Within r²SCAN, Cs2AgCuBrCl5 (Fmm2) is found to have an energy of mixing from Cs2AgCuBr6 and Cs2AgCuCl6 in the I4/mmm structure of -1.035 meV/atom.